Simulation summary

With DFT-PBEsol, we obtain for a (001)-oriented tetragonal scheelite bismuth vanadate surface (space group I41/a, tetragonal) (8.7 Å film) an average distance from each atom to its closest neighbor of 1.827 Å, a film thickness (nucleus to nucleus) of 7.494 Å and a shortest interatomic distance of 1.677 Å.
Calculations on a (110)-oriented tetragonal niobium phosphide surface (space group I41md, tetragonal) (4.7 Å film) with DFT-r2SCAN yield an average distance from each atom to its closest neighbor of 2.486 Å, a film thickness (nucleus to nucleus) of 3.795 Å and a shortest interatomic distance of 2.445 Å.
Calculations on a (100) film of InSb (about 14 Å thick, with As for the outermost Sb) with DFT-PBEsol yield an average distance from each atom to its closest neighbor of 2.855 Å, a thickness between the outermost atoms of 10.72 Å and a shortest interatomic distance between a substituted site and the remainder of the film of 2.752 Å.
With DFT-PBE, we obtain for the (110) surface of zinc-blende CdSe (space group F-43m) (13.2 Å film) an average distance from each atom to its closest neighbor of 2.643 Å, a film thickness (nucleus to nucleus) of 11.35 Å and a shortest interatomic distance of 2.618 Å.
Calculations on the (11-20) surface of CoCuSn (space group P63/mmc) (8.5 Å film) with DFT-PBEsol yield an average distance from each atom to its closest neighbor of 2.535 Å, a film thickness (nucleus to nucleus) of 7.168 Å and a shortest interatomic distance of 2.453 Å.
With DFT-PBEsol, we obtain for a (001)-oriented monoclinic ordered Ge0.5Si0.5O2 surface (space group P21, monoclinic) (14.1 Å film) an average distance from each atom to its closest neighbor of 1.647 Å, a film thickness (nucleus to nucleus) of 13.68 Å and a shortest interatomic distance of 1.619 Å.
With DFT-PBE, we obtain for a (10-10)-oriented rhombohedral Nb2CO surface (space group R-3m, rhombohedral) (5.5 Å film) an average distance from each atom to its closest neighbor of 2.089 Å, a film thickness (nucleus to nucleus) of 6.008 Å and a shortest interatomic distance of 2.014 Å.
With DFT-PBEsol, we obtain for a (11-20)-oriented rhombohedral ordered In0.5Al0.5P0.5As0.5 surface (space group R3m, rhombohedral) (8.2 Å film) an average distance from each atom to its closest neighbor of 2.427 Å, a film thickness (nucleus to nucleus) of 7.105 Å and a shortest interatomic distance of 2.331 Å.